Calculations on Ruddlesden–Popper SRO327 (I4/mmm, #139) (ε_biax = -2% in the (110) plane) with r²SCAN (remark: doubtful) yield a total energy per atom referenced to zero strain of 9.465 meV/atom.
Calculations on tetragonal V-Ir compound VIr₃ (I4/mmm, #139) with GGA-PBEsol yield a compression modulus of 350 GPa.
With GGA-PBEsol, we obtain for orthorhombic zirconium gold antimonide ZrAuSb (Pnma, #62) an electronic density of states near the Fermi level (within about 0.4 eV) of 0.442 states/eV per atom.
Calculations on Pd2BiSbAs2 (P21) with r²SCAN yield an electronic density of states near the Fermi level (within about 0.4 eV) of 0.335 states/eV per atom.
Calculations on hexagonal LuScH₂Br₄ (P6̄, #174) with DD-r2SCANH yield a calculated bandgap energy of 4.68 eV.
With HSE, we obtain for orthorhombic tridymite (silicon(IV) oxide) (C222₁, #20) (uniaxial strain ∥ [100]: -2%) a calculated bandgap energy of 7.46 eV. When unstrained SiO2 (phase not stated) is measured, the band gap is 9.0 eV (indirect).
Calculations on monoclinic InAl₅As₅Sb (Cm, #8) (uniaxial strain ∥ [010]: -0.8%) with HSE yield a volume per atom of 24.6 Å^3/atom.
Calculations on tetragonal Fe-Co-Zn compound FeCo₅Zn₂ (I4/mmm, #139) with r²SCAN yield a magnetic moment per atom of 1.37 μB per atom.